DFT results

| formula | space group | case | theory | result |
|---|---|---|---|---|
| BiRh2Sb | P21/m, monoclinic | no spin | r2SCAN | B_0 131 GPa |
| CoTeO4 | P21/c, monoclinic | - | r2SCAN+U | current spin polarization along the optimal direction 0.0 %; maximum altermagnetic spin splitting 0.00 eV; mean altermagnetic band splitting 0.000 eV; altermagnetic (AM) stabilisation energy ΔE = min(E_non-AM) − min(E_AM) -4.7 meV per magnetic atom |
| Ca5IrCd4 | P-1 | - | r2SCAN | volume 27.9 Å³ per atom |
| GdCu6O8Cl | Fm-3m | - | r2SCAN | energy required to liberate one O2 molecule 1.34 eV per molecule; weight fraction released as O2 in the first step 2.3 % |
| WNa4O5 | I4, tetragonal | - | r2SCAN | net magnetization 0.00 μ_B/atom |
| Re4LaP12 | Im-3, cubic | - | r2SCAN | calculated density 7.47 g/cm3; energy relative to competing phases 171 meV atom⁻¹; cohesive energy 4.82 eV atom⁻¹; DOS at E_F 0.40 per eV per atom |
| AuSrF | P4/nmm, tetragonal | - | r2SCAN | volume 20.8 Å³ per atom |
| SrZnSbH | P63mc | - | HSE06 | calculated energy band gap 1.66 eV |